* KNaO (P4/nmm): HSE06+D3 calculated bandgap 4.3 eV
* Ti-doped HfO2 (isolated dopant, Δμ(O) = −4 eV): VASP (HSE06 single points, Freysoldt) thermal ionization energy of the first trapped electron 1.90 eV, optical depth of the first trapped electron 2.69 eV, Eb 0.000 eV
* Pd3Sn on Pt(111) with an interlayer of Ru (T = 150 °C, strain = −2%): our DFT code (PBE) d-band centre (εd) -2.56 eV, lowest energy of exchange with the subsurface layer 0.67 eV, Ead of CO -1.14 eV, metal–CO stretching wavenumber at the top site 408 1/cm
* C15 LuRh2 (Fd-3m, no. 227): DFT-PBE magnetic moment per atom 0.0 Bohr magnetons per atom
* beryllium-doped GaSb containing 43 mol% GaAs, with a dopant concentration of 10^19.18 cm⁻³, grown at 700 °C and anion share 0.65: our DFT code (r²SCAN) log₁₀(p/cm⁻³) 19.18, base-10 logarithm of the compensating charge per cubic centimeter 13.1, log10 of the solubility limit in cm⁻³ 20.52, dopant supersaturation -0.637 eV
* Tl3GaS3 (P-1, no. 2): DFT-HSE06 calculated direct gap Eg^dir 1.98 eV
* PbHfSnO6 (P42nm, no. 102): HSE06+D3 calculated bandgap 3.1 eV
* H|Ge1Si1|Cl at −2.9% strain with 16.5×10¹² holes per cm²: VASP (PBE, rigid bands) Stark-effect gap shift ΔEg 44 meV
* Na2HfO3 (C2/m, no. 12): DFT-r2SCAN stabilisation energy of the self-trapped hole relative to the delocalised hole 0.91 eV, self-trapped hole (STH) level above Ev 2.53 eV
* Zr7Pd13 (C2/m, no. 12): BEEF-vdW magnetic moment per atom 0.0 Bohr magnetons per atom
* Na2S2O3 (Pnma, no. 62): DFT-r2SCAN magnetic moment per atom 0.0 Bohr magnetons per atom
* ScPS4 (C2/m, no. 12): r²SCAN+rVV10 formation energy from the elements -1.1 eV/atom